First-principles data

Task: estimate the r2SCAN result for V2MoSi (#131).
Answer: ρ 6.99 g/cm³, signed distance to the hull of all other phases (positive above) 30 meV per atom, atomization energy per atom 5.40 eV per atom and density of states at the Fermi energy 0.46 per eV per atom

Q: What does r2SCAN give for SmMnSbO (#129)?
A: The ρ is 6.99 g/cm³ and the signed distance to the hull of all other phases (positive above) is -63 meV per atom.

Task: estimate the r2SCAN result for CoTiSe (F-43m) (no spin).
Answer: ρ 6.93 g/cm³, atomization energy per atom 4.41 eV per atom and density of states at the Fermi energy 1.263 per eV per atom

Q: What does r2SCAN give for MoRe2Os (Pmm2)?
A: The ρ is 18.54 g/cm³, the signed distance to the hull of all other phases (positive above) is 130 meV per atom, the atomization energy per atom is 7.14 eV per atom and the density of states at the Fermi energy is 0.82 per eV per atom.

Q: What does r2SCAN+rVV10 give for Sr3Ag8TiNb3O13 (#129)?
A: The ρ is 6.92 g/cm³, the signed distance to the hull of all other phases (positive above) is 63 meV per atom, the atomization energy per atom is 5.57 eV per atom and the density of states at the Fermi energy is 0.12 per eV per atom.

Task: estimate the r2SCAN+U+rVV10 result for Mg2TiCl6 (P-31m).
Answer: ρ 2.54 g/cm³ and signed distance to the hull of all other phases (positive above) 3 meV per atom

Task: estimate the r2SCAN+rVV10 result for ZnInTeI (#160).
Answer: ρ 5.40 g/cm³ and atomization energy per atom 2.47 eV per atom

Task: estimate the r2SCAN result for ZnSiAsP (#24).
Answer: ρ 4.11 g/cm³, signed distance to the hull of all other phases (positive above) 8 meV per atom and atomization energy per atom 3.43 eV per atom

Task: estimate the r2SCAN result for DyFe2B6 (#71).
Answer: ρ 7.05 g/cm³, signed distance to the hull of all other phases (positive above) 30 meV per atom and density of states at the Fermi energy 0.23 per eV per atom

Q: What does r2SCAN+rVV10 give for HfSe2S (#11)?
A: The ρ is 6.86 g/cm³, the signed distance to the hull of all other phases (positive above) is -6 meV per atom and the atomization energy per atom is 5.06 eV per atom.

Task: estimate the r2SCAN+rVV10 result for Li2SrSiTe2Se2 (Fmm2).
Answer: ρ 4.33 g/cm³, signed distance to the hull of all other phases (positive above) 10 meV per atom and atomization energy per atom 3.73 eV per atom

Q: What does r2SCAN give for Y2Tc3Ru (#194)?
A: The ρ is 8.75 g/cm³, the atomization energy per atom is 5.79 eV per atom and the density of states at the Fermi energy is 1.023 per eV per atom.